Calculated properties

CrGeSeTe (R3m) | MACE-MPA-0 (machine-learned potential) | formation energy from the elements -0.11 eV atom⁻¹
BaK₃Se₂I (P4/mmm, no. 123) | PBEsol | electron effective mass m* 0.33 m₀
ordered BiSbSe₁.₅Te₁.₅ (Pm, no. 6), sheared by +1.5% between the [100] and [010] axes | PBE+D3(BJ) | ⟨d_NN⟩ 2.942 angstrom | shortest Te–X distance (X in the first shell) 2.972 angstrom | longest center-to-vertex distance in the Te coordination polyhedron 3.217 angstrom
RhPtCoRu (P4mm, no. 99) | SevenNet-0 (machine-learned potential) | average volume per atom 14.3 A^3/atom
Ti₂Si₃C₅ (P3m1, no. 156), at 5 gigapascals | HSE06 | computed minimum direct band gap 2.066 eV
AlCuAg₂ (P-6m2, no. 187), at 4 gigapascals | r2SCAN | average volume per atom 14.9 A^3/atom
Ca₂OsLiO₆ (Fm-3m, no. 225) | PBE | near-Fermi-level density of states (DOS, window half-width ≈ 0.2 eV) 0.433 states/eV per atom
BiCd₂Cl (R3m, no. 160) | PBEsol | near-Fermi-level density of states (DOS, window half-width ≈ 0.2 eV) 0.214 states/eV per atom | average v_F 3.973 10⁵ m/s
Sn₂Mg₂GeO₈ (C2/m, no. 12) | TPSS | electron effective mass m* 0.29 m₀
Zn₃PbSe₂Te₂ (Cm, no. 8), biaxially strained by -2.4% in the (010) plane | PBEsol | average volume per atom 26.9 A^3/atom
FeMnSr₂O₆ (Fm-3m, no. 225), at 5 gigapascals | PBE | net spin moment 0.69 μB/atom
Mn6SnBi (P-6m2), -1% biaxial strain in the (11-20) plane | PBE | net spin moment 1.27 μB/atom
NbVO₄ (Cmmm, no. 65), biaxially strained by -2% in the (100) plane | AM05 | near-Fermi-level density of states (DOS, window half-width ≈ 0.2 eV) 0.545 states/eV per atom | spin polarisation of the electronic states near the Fermi level 81.50 % | highest spin magnetic moment among all atomic sites 1.451 μB
Sn4CuAu3 (P-3m1), -1% biaxial strain in the (0001) plane | PET-OMat-S (machine-learned potential) | average volume per atom 22.5 A^3/atom
ReC2 (P63/mmc), on the lattice of ReB2 | PBEsol | out-of-plane (c-axis) ρλ product 3.364 10⁻¹⁶ Ω m²
Ti2TaCo3 (Cm), -2.4% uniaxial strain along [001] | PET-OMat-S (machine-learned potential) | average volume per atom 13.6 A^3/atom
CrTl₂O₂F (P-3m1, no. 164) | PBE+U | highest spin magnetic moment among all atomic sites 3.040 μB
ScBN₂ (Cmm2, no. 35) | r2SCAN+rVV10 | average volume per atom 13.4 A^3/atom
Ga₁₀NiLu₃ (Cm, no. 8) | PBE | highest spin magnetic moment among all atomic sites 0.000 μB
orthorhombic tungsten diphosphide | r2SCAN | formation energy from the elements -0.40 eV atom⁻¹
W4S5Te3 (Cm), -3.6% biaxial strain in the (100) plane, other dimensions held | MACE-MPA-0+D3(BJ) (machine-learned potential) | strain energy 37.40 meV per atom | average of the two in-plane principal stresses (tension taken as positive) -8.765 GPa
NiPt₃Si₄ (P2₁/m, no. 11), sheared by +2.4% between the [100] and [010] axes | PBEsol | near-Fermi-level density of states (DOS, window half-width ≈ 0.4 eV) 0.264 states/eV per atom | strain energy 1.947 meV per atom | shearing stress (τ) 1.860 GPa
Zn₄Ni₃Cu (I4/mmm, no. 139), biaxially strained by -0.8% in the (001) plane | PET-OMat-S (machine-learned potential) | strain energy 0.471 meV per atom | average of the two in-plane principal stresses (tension taken as positive) -0.798 GPa
NiRu2 (Immm) | LDA | near-Fermi-level density of states (DOS, window half-width ≈ 0.2 eV) 0.927 states/eV per atom | average v_F 3.943 10⁵ m/s